Simulation summary

Formula & Space group & Theory & Result \\
\hline
Sc-Zn compound ScZn$_{3}$ & Pnma & r2SCAN & Sc 3d partial density of states at the Fermi level per eV per Sc atom 1.00; Zn 3d partial density of states at the Fermi level per eV per Zn atom 0.009 \\
La-Pt-Sn compound La$_{3}$Pt$_{2}$Sn$_{4}$ & C2/m & r2SCAN & La 5d partial density of states at the Fermi level per eV per La atom 0.89; La 4f partial density of states at the Fermi level per eV per La atom 0.089; Pt 5d partial density of states at the Fermi level per eV per Pt atom 0.29; Sn 5s partial density of states at the Fermi level per eV per Sn atom 0.035; Sn 5p partial density of states at the Fermi level per eV per Sn atom 0.33 \\
LaPdPt4 & F-43m & r2SCAN & La 5d partial density of states at the Fermi level per eV per La atom 0.38; La 4f partial density of states at the Fermi level per eV per La atom 0.024; Pd 4d partial density of states at the Fermi level per eV per Pd atom 0.18; Pt 5d partial density of states at the Fermi level per eV per Pt atom 0.34 \\
Y$_{6}$SiP$_{2}$Se$_{3}$ & C2/m & r2SCAN & Y 4d partial density of states at the Fermi level per eV per Y atom 0.48; Si 3p partial density of states at the Fermi level per eV per Si atom 0.12; P 3p partial density of states at the Fermi level per eV per P atom 0.062; Se 4p partial density of states at the Fermi level per eV per Se atom 0.070 \\
Pr-Cr-Al compound PrCr$_{4}$Al$_{8}$ & I4/mmm & r2SCAN & Pr 5d partial density of states at the Fermi level per eV per Pr atom 0.41; Cr 3d partial density of states at the Fermi level per eV per Cr atom 0.38; Al 3p partial density of states at the Fermi level per eV per Al atom 0.14 \\
Sc4GeP2 & Cmcm & r2SCAN & Sc 3d partial density of states at the Fermi level per eV per Sc atom 0.61; Ge 4s partial density of states at the Fermi level per eV per Ge atom 0.003; Ge 4p partial density of states at the Fermi level per eV per Ge atom 0.14; P 3p partial density of states at the Fermi level per eV per P atom 0.047 \\
barium calcium platinum boride Ba$_{2}$CaPt$_{7}$B$_{2}$ & R$\bar{3}$m & r2SCAN & Ba 5d partial density of states at the Fermi level per eV per Ba atom 0.17; Ca 3d partial density of states at the Fermi level per eV per Ca atom 0.055; Pt 5d partial density of states at the Fermi level per eV per Pt atom 0.12; B 2p partial density of states at the Fermi level per eV per B atom 0.16 \\
GdAl3C3 & P63/mmc & r2SCAN & Gd 5d partial density of states at the Fermi level per eV per Gd atom 0.052; Gd 4f partial density of states at the Fermi level per eV per Gd atom 0.002; Al 3p partial density of states at the Fermi level per eV per Al atom 0.003; C 2p partial density of states at the Fermi level per eV per C atom 0.027 \\
lanthanum manganese nickel germanide La$_{2}$MnNiGe$_{4}$ & Amm2 & r2SCAN & La 5d partial density of states at the Fermi level per eV per La atom 0.43; La 4f partial density of states at the Fermi level per eV per La atom 0.10; Mn 3d partial density of states at the Fermi level per eV per Mn atom 0.79; Ni 3d partial density of states at the Fermi level per eV per Ni atom 0.54; Ge 4s partial density of states at the Fermi level per eV per Ge atom 0.048; Ge 4p partial density of states at the Fermi level per eV per Ge atom 0.27 \\
Sc$_{5}$As$_{4}$S & Immm & r2SCAN & Sc 3d partial density of states at the Fermi level per eV per Sc atom 0.33; As 4s partial density of states at the Fermi level per eV per As atom 0.001; As 4p partial density of states at the Fermi level per eV per As atom 0.058; S 3p partial density of states at the Fermi level per eV per S atom 0.032 \\
Y3CrPd12 & P4/mmm & r2SCAN & Y 4d partial density of states at the Fermi level per eV per Y atom 0.29; Cr 3d partial density of states at the Fermi level per eV per Cr atom 1.38; Pd 4d partial density of states at the Fermi level per eV per Pd atom 0.45 \\
Fe2Rh3 & I4/mmm & r2SCAN & Fe 3d partial density of states at the Fermi level per eV per Fe atom 0.13; Rh 4d partial density of states at the Fermi level per eV per Rh atom 0.25 \\
barium nickel zinc germanide Ba$_{2}$NiZn$_{3}$Ge$_{4}$ & P$\bar{4}$m2 & r2SCAN & Ba 5d partial density of states at the Fermi level per eV per Ba atom 0.40; Ni 3d partial density of states at the Fermi level per eV per Ni atom 1.02; Zn 3d partial density of states at the Fermi level per eV per Zn atom 0.014; Ge 4s partial density of states at the Fermi level per eV per Ge atom 0.045; Ge 4p partial density of states at the Fermi level per eV per Ge atom 0.46 \\
Nb14MoAl & P4/mmm & r2SCAN & Nb 4d partial density of states at the Fermi level per eV per Nb atom 1.01; Mo 4d partial density of states at the Fermi level per eV per Mo atom 0.77; Al 3p partial density of states at the Fermi level per eV per Al atom 0.31 \\
La2CrPd3As4 & P-4m2 & r2SCAN & La 5d partial density of states at the Fermi level per eV per La atom 0.29; La 4f partial density of states at the Fermi level per eV per La atom 0.084; Cr 3d partial density of states at the Fermi level per eV per Cr atom 0.51; Pd 4d partial density of states at the Fermi level per eV per Pd atom 0.25; As 4s partial density of states at the Fermi level per eV per As atom 0.033; As 4p partial density of states at the Fermi level per eV per As atom 0.29 \\
Mg-Ni-Ag compound Mg$_{6}$Ni$_{2}$Ag & Immm & r2SCAN & Ni 3d partial density of states at the Fermi level per eV per Ni atom 0.52; Ag 4d partial density of states at the Fermi level per eV per Ag atom 0.028 \\
Mg-Rh-Ga compound MgRh$_{5}$Ga$_{4}$ & P4/mmm & r2SCAN & Rh 4d partial density of states at the Fermi level per eV per Rh atom 0.24; Ga 4s partial density of states at the Fermi level per eV per Ga atom 0.027; Ga 4p partial density of states at the Fermi level per eV per Ga atom 0.095 \\
yttrium ruthenium telluride Y$_{4}$RuTe$_{3}$ & Cmmm & r2SCAN+rVV10 & Y 4d partial density of states at the Fermi level per eV per Y atom 0.87; Ru 4d partial density of states at the Fermi level per eV per Ru atom 0.33; Te 5s partial density of states at the Fermi level per eV per Te atom 0.007; Te 5p partial density of states at the Fermi level per eV per Te atom 0.099 \\
Er5Bi3 & Pnma & r2SCAN+rVV10 & Er 5d partial density of states at the Fermi level per eV per Er atom 0.87; Bi 6s partial density of states at the Fermi level per eV per Bi atom 0.007; Bi 6p partial density of states at the Fermi level per eV per Bi atom 0.093 \\
cesium nickel rhodium sulfide Cs$_{2}$Ni$_{2}$RhS$_{4}$ & Fmmm & r2SCAN+rVV10 & Ni 3d partial density of states at the Fermi level per eV per Ni atom 0.31; Rh 4d partial density of states at the Fermi level per eV per Rh atom 1.00; S 3p partial density of states at the Fermi level per eV per S atom 0.089 \\
TlAgZrTeSeS & P2$_{1}$/m & r2SCAN+rVV10 & Se 4p partial density of states at the Fermi level per eV per Se atom 0.007; S 3p partial density of states at the Fermi level per eV per S atom 0.014 \\
Pd-Pt-Zn compound Pd$_{3}$Pt$_{2}$Zn$_{3}$ & Immm & r2SCAN & Pd 4d partial density of states at the Fermi level per eV per Pd atom 0.25; Pt 5d partial density of states at the Fermi level per eV per Pt atom 0.38; Zn 3d partial density of states at the Fermi level per eV per Zn atom 0.009 \\
bismuth tantalum selenide Bi$_{2}$Ta$_{3}$Se$_{6}$ & P6$_{3}$/mcm & r2SCAN+rVV10 & Bi 6s partial density of states at the Fermi level per eV per Bi atom 0.008; Bi 6p partial density of states at the Fermi level per eV per Bi atom 0.12; Ta 5d partial density of states at the Fermi level per eV per Ta atom 0.90; Se 4p partial density of states at the Fermi level per eV per Se atom 0.11 \\
La-Mg-In compound LaMg$_{4}$In$_{15}$ & P4/mmm & r2SCAN & La 5d partial density of states at the Fermi level per eV per La atom 0.82; La 4f partial density of states at the Fermi level per eV per La atom 0.11; In 5s partial density of states at the Fermi level per eV per In atom 0.11; In 5p partial density of states at the Fermi level per eV per In atom 0.32 \\